{"compound": "ZrTiN2", "space_group": "R-3m", "system": "neutral Ti vacancy, 28-atom cell, from the pure elements", "method": "DFT (LDA)", "formation energy [eV]": 3.8}
{"compound": "Ca2AuN", "space_group": "P2_1/m", "system": "neutral V_Ca defect (4-fold site), 32-atom host supercell, chemical potentials taken from the elemental phases", "method": "MACE-MPA-0 (machine-learned potential)", "formation energy [eV]": 4.0}
{"compound": "SrCuO2", "space_group": "Cmcm", "system": "neutral V_O defect (6-fold site), 32-atom host supercell, chemical potentials taken from the elemental phases", "method": "DFT-PBE", "remark": "doubtful: it includes the strain energy of another functional's geometry", "formation energy [eV]": 4.1}
{"compound": "Ba2NbTiO6", "space_group": "P4/mmm", "system": "neutral O vacancy (next to 1 Nb and 1 Ti), 30-atom cell, from the pure elements", "method": "MACE-MPA-0 (machine-learned potential)", "formation energy [eV]": 5.9}
{"compound": "WMoSe4", "space_group": "P-3m1", "system": "neutral Mo vacancy, 36-atom cell, from the pure elements", "method": "MACE-MPA-0 (machine-learned potential)", "remark": "doubtful: it includes the strain energy of another functional's geometry", "formation energy [eV]": 3.8}
{"compound": "ordered In0.5Ga0.5N", "space_group": "P3m1", "system": "neutral V_Ga defect (site 1 of 2), 32-atom host supercell, chemical potentials taken from the elemental phases", "method": "PET-OMat-S (machine-learned potential)", "formation energy [eV]": 6.2}
{"compound": "ordered Sb2Se1.5Te1.5", "space_group": "P1", "system": "neutral V_Sb defect (site 2 of 4), 30-atom host supercell, chemical potentials taken from the elemental phases", "method": "r²SCAN+D4", "remark": "doubtful: it includes the strain energy of another functional's geometry", "formation energy [eV]": 1.4}
{"compound": "ordered In0.8Al0.2P0.6As0.4", "space_group": "Cm", "system": "neutral In_As defect (site 2 of 2), 30-atom host supercell, chemical potentials taken from the elemental phases", "method": "DFT-PBEsol", "formation energy [eV]": 2.1}
{"compound": "Ge2SiN4", "space_group": "R3m", "system": "neutral V_N defect (site 3 of 4), 28-atom host supercell, chemical potentials taken from the elemental phases", "method": "vdW-DF", "remark": "doubtful: it includes the strain energy of another functional's geometry", "formation energy [eV]": 3.6}
{"compound": "TaNbS3Se", "space_group": "P3m1", "system": "neutral Nb vacancy, 24-atom cell, from the pure elements", "method": "PBE+D3(BJ)", "formation energy [eV]": 5.9}
{"compound": "Nb", "space_group": "Im-3m", "system": "neutral B_i defect, 32-atom host supercell, chemical potentials taken from the elemental phases", "method": "PET-MAD-S 1.6 (machine-learned potential)", "formation energy [eV]": 0.0}
{"compound": "HfSnPtSe6", "space_group": "P3m1", "system": "neutral Se vacancy (site 4 of 6), 36-atom cell, from the pure elements", "method": "PBE+D3(BJ)", "formation energy [eV]": 3.9}
{"compound": "MgHfTa2O8", "space_group": "C2", "system": "neutral Mg-on-Ta antisite (site 1 of 2), 24-atom cell, from the pure elements", "method": "DFT-PBE", "formation energy [eV]": 8.1}
{"compound": "SbSeI", "space_group": "P21/c", "system": "neutral I-on-Se antisite, 36-atom cell, from the pure elements", "method": "PBE+D3(BJ)", "formation energy [eV]": 0.7}
{"compound": "Ge5Si", "space_group": "Cm", "system": "neutral Ge_i defect, (001) biaxial strain ε = +1%, 30-atom cell, Si-rich limit", "method": "DFT-PBEsol", "formation energy [eV]": 3.2}
{"compound": "Cd6Se5Te", "space_group": "R3", "system": "neutral Se_Cd defect (site 3 of 4), 24-atom host supercell, chemical potentials taken from the elemental phases", "method": "DFT-PBEsol", "formation energy [eV]": 2.6}